r2SCAN run on Ti₃Mo₂Pt(0 1 0) in Cmmm, #65, film 13.2 angstroms in thickness finished: density of states N(E) averaged over approximately EF ± 0.2 eV = 0.999 states/eV per atom
r2SCAN run on La₆InSn₂(101̄0) in P6̄2m, #189, film 7.5 angstroms in thickness finished: density of states N(E) averaged over approximately EF ± 0.2 eV = 1.439 states/eV per atom
LDA run on IrCuB(1 0 0) in Fdd2, #43, film 8.6 angstroms in thickness finished: density of states N(E) averaged over approximately EF ± 0.2 eV = 0.342 states/eV per atom
HSE12s run on Ru4Ir4Ni in I4/mmm finished: density of states N(E) averaged over approximately EF ± 0.2 eV = 0.639 states/eV per atom